| crystal | symmetry | system | method | remark | result |
|---|---|---|---|---|---|
| O vacancy in a stack of amorphous HfO2 and amorphous SiO2 between TiN(001) electrodes with 1.7 more O per nm² | - | 11.4 Å from the electrode's outer plane at interface 1 (with the amorphous HfO2) and 0.8 Å from the boundary between the oxides, in the amorphous HfO2, at a site bonded to 2 Hf + 1 Si, 8.6×10¹³ per cm² | r2SCAN | one site in one model; not checked against measurements | E_f(E_F,electrode) relative to molecular O2 6.12 eV; oxygen scavenging energy of this site, with the O ending as an interstitial in the electrode interior (negative = favorable) 7.65 eV; ΔE_scav for O from this site into a N vacancy already present in the electrode (< 0 favourable) 1.53 eV; energy cost of taking O from this site to the nearer interface (negative = energy gain) 1.43 eV |
| pristine Cu(111) | - | ordered monolayer of the thiol C11H24OS (R-SH → RS* + ½ H2, R = 11-hydroxyundecyl), 5.21 molecules per nm², 2 per cell | BEEF-vdW on rev-vdW-DF2 geometries | this kind of calculation missed its lab check; without the metal adatoms that real thiolates bind; such changes were mostly too negative | work function shift relative to the uncoated surface -0.01 eV |
| N DB with two Si back bonds and one Ga back bond near the Si3N4/GaN interfaces on the polar faces | - | 1.1 Å into the amorphous Si3N4 from interface 1, the Ga face, (0001), of GaN against Si3N4, total charge 0, reaction: N-H → bare N + H on a nearby anion | r2SCAN | one path at one site in one model; not checked against measurements | forward barrier height 2.29 eV; reverse reaction barrier 2.09 eV; reaction energy (negative = exothermic) 0.20 eV |
| hexagonal YMgIn | P-62m | r2SCAN structure | PBEsol + Boltzmann transport with a constant relaxation time | the same calculation in r2SCAN missed its lab check on Hall coefficients for a constant mean free path; the mean Hall coefficient's sign depends on the scattering that is assumed; so anisotropic that a polycrystal's value can lie far from the mean | low-field ordinary Hall constant at 295 K for a field applied along the a direction (positive if hole-like) -17.7 ×10⁻¹⁰ m³/C; low-field ordinary Hall coeff. (295 K, B ∥ c, n-type negative) 73.0 ×10⁻¹⁰ m³/C; ordinary ⟨R_H⟩ (295 K, B → 0, orientation average) 12.6 ×10⁻¹⁰ m³/C |
| tetragonal LaAlGe | I41md | r2SCAN structure | PBEsol + Boltzmann transport with a constant mean free path | not checked against measurements | transverse orbital magnetoresistance Δρ/ρ at Bλ = 100 T nm (averaged over three axes) 8.8 %; transverse orbital magnetoresistance Δρ/ρ at Bλ = 1000 T nm (averaged over three axes) 290 %; longitudinal orbital magnetoresistance Δρ/ρ at Bℓ = 100 T nm, averaged over three axes 1.9 %; longitudinal orbital magnetoresistance Δρ/ρ at Bℓ = 1000 T nm, averaged over three axes 20 % |
| C15 ZrMo2 | - | - | RPBE | not checked against measurements | Drude plasma frequency squared, (ħω_p,D)² 23.9 eV² |
| bare Ru(0001) surface | - | (1-ethyl-1,4-cyclohexadiene)(ethylbenzene)ruthenium adsorbed on a full inhibitor layer of butanethiol (bound by BuSH → C4H9S* + ½ H2; 5.7 per nm²), less one molecule per cell,, 1.57 nm² cell | transition-state theory on r²SCAN+rVV10 | not checked against measurements; with estimated vibrations | molecular desorption activation energy from the local Arrhenius slope at 250 °C 0.69 eV; lg(A/s⁻¹) for desorption of the undissociated molecule, T = 250 °C 19.1; log10(k_des/s⁻¹) for molecular desorption at 150 °C 10.8; log10(k_des/s⁻¹) for molecular desorption at 250 °C 12.4 |
| a-InGaO (In:Ga = 2:1) | - | O vacancy (charge +1; the missing O was bonded to 4 In; nearest metals In at 1.9 Å, In at 2.1 Å, In at 2.3 Å, In at 2.5 Å and Ga at 3.4 Å) | LAK on r²SCAN geometries | not checked against measurements; a learned potential made the glass; it may ionize in a larger cell; this form is never the stable one in HSE06 | standard deviation σ of the entire In, Ga and H hyperfine pattern in ESR 178.2 mT; overall ESR hyperfine broadening from In, Ga and H nuclei (standard deviation σ, single dominant nucleus excluded) 101.4 mT; unpaired-spin participation ratio relative to the cell size (about 180 atoms) 0.088 |
| amorphous Al2O3 with F (rearranged, 1.8 O replaced per nm², 2 F added per O removed) | - | reaction O(surface) + F2(g) → 2 F(surface) + 1/2 O2(g), 1.11 nm² cell | r²SCAN+rVV10 | not checked against measurements; a rebuilt layer, which a real surface needn't reach; one patch of a glass that a learned potential made | mean ΔE_rxn from zero up to this coverage -4.78 eV |
| cubic MgO | Fm-3m | in tension along [110], other stresses relaxed | r2SCAN | - | volumetric strain at a tensile strain of 15% 10.9 % |
| A-La2O3 | - | hafnium incorporated on the lanthanum sublattice | HSE06 | this charge state isn't settled | nearest-neighbour distance d_NN of Hf (neighbour: O), charge +1 2.13 Å; Hf dopant offset from the lattice site at q = +1 0.23 Å; nearest-neighbour distance d_NN of Hf (neighbour: O), charge -1 2.03 Å; Hf dopant offset from the lattice site at q = -1 0.69 Å |
| gas-phase reaction Ti(MeCp)(OEt)3 → Ti(MeCp)(OEt)2 + OEt | - | - | ωB97M(2)//PBE0-D3(BJ) | not checked against measurements | ΔH_diss(298 K) of the bond 368.2 kJ/mol |
| SiO2/Si(111) (model 2) | - | Si dangling bond (backed by three Si, a centre of the Pb family) near the interface, 1.1 Å into the Si from interface 2 | HSE06 | one site in one model; this method failed its lab check | effective correlation energy U for defect charge q = 0 0.86 eV |
| CH2NH2* dissociation into CH2* and NH2* on the Al/Ir-terminated IrAl(110) surface | - | - | r²SCAN+rVV10//rev-vdW-DF2 | the same calculation in rev-vdW-DF2 missed its lab check | intrinsic activation energy of the surface step, from the adsorbed reactant 1.08 eV |
| electron-induced loss of a singly charged hydrogen cation from gas-phase TiHF leaving neutral TiF and 2 free electrons | - | - | ωB97M-V//ωB97X-D3(BJ) | not checked against measurements | thermochemical threshold at 0 K 16.30 eV |
| heavily phosphorus-doped 3C-SiC (F-43m) with 1.56% carbon-site substitution (7.6×10²⁰ cm⁻³) | - | periodic array of neutral dopants, at the undoped r2SCAN lattice, no spin-orbit coupling | TASK on r²SCAN geometries | not checked against measurements | n/N_D 1 |
| the reaction AlCpCl2* → AlCpCl* + Cl* on Al-terminated Al3Ta(110) | - | - | r²SCAN+rVV10//rev-vdW-DF2 | the same calculation in rev-vdW-DF2 missed its lab check; the top lies below the separated reactants or products | intrinsic activation energy of the surface step, from the adsorbed reactant 0.52 eV; energy of the activated complex relative to the reactant in the gas phase -1.94 eV |
| isolated slab with 8 metal-atom layers built from bulk ferroelectric Pca21 Hf0.5Zr0.5O2 in the (111) orientation | - | polar axis c, Hf and Zr in alternate planes, with 4 H2O taken up on each face and 1 × (H⁺ taken off on the positive face and H⁺ added on the negative face) per 45 Å² cell | r²SCAN+rVV10 | not checked against measurements | cation Bader charge averaged over cation layer 7 (layer 1 at the positive polar face) 2.67 e; cation Bader charge averaged over cation layer 8 (layer 1 at the positive polar face) 2.67 e |
| SiH3(NMe2) adsorbed on bare Si(100), with buckled dimers (p(2×2)) | - | coverage 0.85 per nm², reacted: split into SiH3 (on Si) and C2H6N (on Si), 1 Si-N bond opened | r²SCAN+rVV10 | this method missed its lab check; other products may be lower | reactive adsorption energy relative to the gas-phase molecule (negative = exothermic) -2.52 eV |
| amorphous SiO2 with 4.1 OH per nm² | - | reaction C4H12NOSi* + H* → C4H13NOSi at a full inhibitor layer of bis(dimethylamino)dimethylsilane (bound by SiMe2(NMe2)2 + H* → SiC4H12N* + C2H7N; 2.1 per nm²), 1.45 nm² cell | transition-state theory on HSE06-D3(BJ)//r²SCAN+rVV10 | r2SCAN+rVV10 missed its lab check on layers' densities and losses; one patch of a glass that a learned potential made; the adsorbed product is no minimum; the slab has a lower form | Arrhenius activation energy for desorption of the gaseous product at 250 °C 0.56 eV; log10 k_des (k_des in s⁻¹) for the gaseous product at 250 °C 12.5 |
| hydrogen–calcium neutral-atom pair in isolation | - | lowest electronic state found, relative to the separate atoms | scalar-relativistic LDA | not checked against measurements | interatomic potential energy U(r) at r = 0.05 Å 4120.3 eV; interatomic potential energy U(r) at r = 0.07 Å 2638.1 eV; interatomic potential energy U(r) at r = 0.1 Å 1579.6 eV; interatomic potential energy U(r) at r = 0.125 Å 1120.1 eV; interatomic potential energy U(r) at r = 0.15 Å 836.4 eV; interatomic potential energy U(r) at r = 0.2 Å 518.6 eV |
| bare amorphous InGaZnO4 | - | C atom (bonded to H, N and C; one of 2 alike) of intact adsorbed pyridine, coverage 0.86 per nm² | HSE06 ΔSCF on r²SCAN+rVV10 geometries | its lab check passed, but had no case like this; one small patch, and a learned potential made the glass | C 1s core ionization energy (relative to the vacuum level of the surface with no adsorbate, calibrated using one experimental peak) 292.02 eV |
| regular O atom near the interface of amorphous Al2O3 on β-Ga2O3(-201) | - | 2.6 Å into the amorphous Al2O3 from interface 2, total charge +1, reaction: O-H → H on another O, sought towards the channel's middle | HISS | one path at one site in one model; the products have a lower arrangement; not checked against measurements | reverse reaction barrier 0.74 eV; reaction energy (negative = exothermic) -0.55 eV |
| a free-standing (111) film of 5 cation layers cut from polar orthorhombic (Pca21) HfO2 | - | polar axis c, with 3 H2O taken up on each face per 45 Å² cell | r²SCAN+rVV10 | not checked against measurements | average bond length of 3-fold coordinated O at the positive polar surface 2.11 Å; mean QTAIM charge of O with 3 nearest-neighbour cations at the polarisation's positive face -1.32 e; average bond length of 4-fold coordinated O at the positive polar surface 2.19 Å; mean QTAIM charge of O with 4 nearest-neighbour cations at the polarisation's positive face -1.34 e; avg. OH–cation bond length (OH bound to 1 cation, positive polar face) 2.08 Å; average Bader charge q_B of OH attached to 1 cation on the positively polarised face -0.69 e |
| O vacancy plus added NH near the interface between amorphous Al2O3 and the amorphous InGaZnO4 beneath it | - | 5.1 Å into the amorphous Al2O3 from interface 1 | HSE06 | one site in one model; the passivant doesn't stay bonded at the defect; not checked against measurements | NH binding energy (positive = bound) vs. the free radical, charge state +1 before and after 4.05 eV |
| gas-phase dissociation GaMe2(O2CH) → GaMe(O2CH) + CH3 | - | - | B2GP-PLYP-D3(BJ)//ωB97X-D3(BJ) | not checked against measurements | bond strength (BDE, 0 K) 3.30 eV |
| clean (110)-oriented RuAl surface | - | surface Ru atom (bonded to H, 6 Al and 4 Ru; level with the adsorbate-free surface's top heavy atom; one of 2 alike) beside reacted B2H6 (split into B2H4 (on Ru) and 2 × H (on Ru)), coverage 1.00 per nm² | r²SCAN ΔSCF on r²SCAN+rVV10 geometries | its lab check passed, but had no case like this; its calibration, in a metal, may not carry over; other products may be lower | Fermi-referenced Ru 3d5/2 XPS binding energy calibrated to a single measured peak 278.59 eV |
| amorphous multicomponent oxide with In, Ga and Zn cations in a mole ratio of 2:1:1 | - | In atom (neighbours O at 2.04, 2.14, 2.23 and 2.31 Å; H at 1.86 Å; nearest metal In at 3.13 Å; 1.86 Å from the defect) at an O vacancy holding two H (charge 0; as two H on metals; the missing O was bonded to 3 In and 1 Zn; nearest metals In at 2.0 Å, In at 2.2 Å, In at 2.3 Å, Zn at 3.1 Å and Ga at 3.6 Å) | LAK on r²SCAN geometries | such values missed their lab check, which had only other elements; a learned potential made the glass | ¹¹⁵In quadrupolar coupling constant C_Q -332 MHz; asymmetry parameter of the nuclear quadrupole interaction 0.28 |
| thermal ALD of Rh on Rh(211) from Rh(CH2CHCH2)(CO)2, then H2 | - | doses: 10 Pa for 2 s then 100 Pa for 10 s, with 5 s purges | a mean-field microkinetic model on rev-vdW-DF2 (worse than guessing on published processes) | this model missed its lab check; every site acts as a step edge in the model; the precursor already loosens a ligand as it lands; the model has no sink for the precursor's carbon, so any that stays limits growth; the precursor may go on decomposing, so the real window may end far lower; the film may be impure; the window has gaps | minimum ALD-window substrate temperature (50–400 °C scanned) 50 °C |
| beta-Si3N4 | - | boron-hafnium pair (B_Si–Hf_Si), charge -1, C1 but nearly Cs symmetry, local vibrational mode: the 2nd highest of 3, in a phonon gap | PBEsol at r²SCAN's lattice | its lab check passed, but had no case like this | harmonic vibrational frequency 813 cm⁻¹ |
| V_O–H complex near the a-SiO2/a-InGaZnO4 interface | - | 5.6 Å into the amorphous SiO2 from interface 1 | HSE06 | one site in one model; the passivant doesn't stay bonded at the defect; its depth differs with its charge; not checked against measurements | E_bind of H (isolated-atom reference, positive = stable against loss of the atom), same charge +2 with and without the atom 1.87 eV |
| N(CH3)2/Al3Ti(110) adlayer system with Al termination | - | 1.4 nm² cell | optB88-vdW//rev-vdW-DF2 | not checked against measurements | mean formation energy per adsorbate at 0.7 per nm², referenced to CH4(g), NH3(g) and H2(g) 0.66 eV; mean formation energy per adsorbate at 1.4 per nm², referenced to CH4(g), NH3(g) and H2(g) 0.66 eV; mean formation energy per adsorbate at 2.1 per nm², referenced to CH4(g), NH3(g) and H2(g) 0.68 eV; mean formation energy per adsorbate at 2.9 per nm², referenced to CH4(g), NH3(g) and H2(g) 0.73 eV; mean formation energy per adsorbate at 3.6 per nm², referenced to CH4(g), NH3(g) and H2(g) 0.78 eV; mean formation energy per adsorbate at 4.3 per nm², referenced to CH4(g), NH3(g) and H2(g) 0.85 eV |